HSE06 on r²SCAN+rVV10 geometries predicts that a free-standing (110) film of 6 cation layers cut from tetragonal (P42/nmc) ZrO2 (indexed on a 3.6 × 3.6 × 5.2 Å cell, at -1.5% biaxial strain, bare) (remark: this method missed its lab check; it may have no barrier to the lower form; only metastable; the k-mesh can miss a band edge) has a depth of the bulk valence band maximum below the average of the two surface vacuum levels of 8.96 eV.
HSE06 on r²SCAN+rVV10 geometries gives a free-standing HfO₂ slab (parent phase: monoclinic P21/c, orientation: (010), cation layers: 4) (bare) (remark: not checked against measurements; it may have no barrier to the lower form; only metastable; the k-mesh can miss a band edge) an ionization energy averaged over both surfaces of 8.52 eV, an electron affinity E_vac − EC (avg. of both sides) of 3.34 eV and a calculated bandgap (counting any surface states) of 5.18 eV.
one-shot HSE06 on r²SCAN+rVV10 orbitals and geometries predicts that an isolated slab with 5 metal-atom layers built from bulk ferroelectric Pca21 Hf₀.₅Zr₀.₅O₂ in the (111) orientation (polar axis c, Hf and Zr in alternate planes, at +3% biaxial strain, with 1 × (OH⁻ added on the positive face and H⁺ added on the negative face) per 48 Å² cell) (remark: this method missed its lab check; sensitive to the arrangement of H; the k-mesh can miss a band edge) has an IP (bulk VBM, P⁺ surface) of 7.83 eV and an E_vac − E_VBM(bulk) at the negative polar surface of 6.90 eV.